{"formula": "Ag2GePbTe4", "sg": "Ama2, No. 40", "case": "-0.8% equibiaxial strain in (001)", "xc": "AM05", "remark": "doubtful", "reciprocal of the direction-averaged inverse hole effective mass [m₀]": 0.176}
{"formula": "O2Si", "sg": "C2/c, No. 15", "case": "+3% uniaxial deformation along [001], cell otherwise fixed", "xc": "revPBE+D3(BJ)", "remark": "doubtful", "reciprocal of the direction-averaged inverse hole effective mass [m₀]": 1.918}
{"formula": "ordered Hf0.75Zr0.25O2", "sg": "I-42m, No. 121", "case": "under uniaxial strain of -2% in the [001] direction", "xc": "PW91", "remark": "doubtful", "reciprocal of the direction-averaged inverse hole effective mass [m₀]": 2.041}
{"formula": "cubic KO3Ta", "case": "under uniaxial strain of -1.5% in the [111] direction", "xc": "DFT-PBEsol", "remark": "doubtful", "reciprocal of the direction-averaged inverse hole effective mass [m₀]": 1.490}
{"formula": "O12Sr4Ti3Zr", "sg": "Pmmm, No. 47", "xc": "DFT-r2SCAN", "reciprocal of the direction-averaged inverse hole effective mass [m₀]": 1.322}
{"formula": "SeTe2Zn3", "sg": "C222, No. 21", "xc": "AM05", "reciprocal of the direction-averaged inverse hole effective mass [m₀]": 0.197}
{"formula": "Al6As6GaN", "sg": "Cm, No. 8", "xc": "AM05", "reciprocal of the direction-averaged inverse hole effective mass [m₀]": 0.207}
{"formula": "gamma-N4Sn3", "case": "6 GPa", "xc": "DFT-PBEsol", "remark": "doubtful", "reciprocal of the direction-averaged inverse hole effective mass [m₀]": 0.773}
{"formula": "KLaO6Zr2", "sg": "I-42m, No. 121", "case": "+1.6% equibiaxial strain in (001)", "xc": "DFT-PBE", "reciprocal of the direction-averaged inverse hole effective mass [m₀]": 1.386, "elastic strain energy [meV/atom]": 5.477, "mean in-plane stress σ∥ (positive = tensile) [GPa]": 4.045}
{"formula": "ordered Mg0.2Zn0.8O", "sg": "P63mc, No. 186", "xc": "DFT-PBEsol", "reciprocal of the direction-averaged inverse hole effective mass [m₀]": 0.834, "E_rel (reference: P3m1 ordering, 20% unlike pairs) [meV/atom]": 0.163}
{"formula": "Ge5SSeTe3", "sg": "Cm", "case": "+3% uniaxial strain along [010]", "xc": "DFT (LDA)", "reciprocal of the direction-averaged inverse hole effective mass [m₀]": 0.226, "elastic strain energy [meV/atom]": 5.487, "uniaxial stress (tension positive) [GPa]": 2.474}
{"formula": "LuO3Y", "sg": "R3c, No. 161", "xc": "DFT-PBEsol", "remark": "doubtful", "reciprocal of the direction-averaged inverse hole effective mass [m₀]": 1.834}
{"formula": "ordered ZnS0.2Te0.8", "sg": "R3m, No. 160", "xc": "vdW-DF-C09", "reciprocal of the direction-averaged inverse hole effective mass [m₀]": 0.212}
{"formula": "ferroelectric LiNbO3", "case": "shear strain of +4.5% between the [1-100] and [0001] directions", "xc": "DFT-PBE", "reciprocal of the direction-averaged inverse hole effective mass [m₀]": 2.792, "elastic strain energy [meV/atom]": 3.254, "shear stress component [GPa]": 2.146}
{"formula": "Al3B3N8Y2", "sg": "Pm, No. 6", "xc": "LAK", "reciprocal of the direction-averaged inverse hole effective mass [m₀]": 1.518}
{"formula": "MgO3Zn2", "sg": "P3m1, No. 156", "xc": "RPBE", "remark": "doubtful", "reciprocal of the direction-averaged inverse hole effective mass [m₀]": 0.654}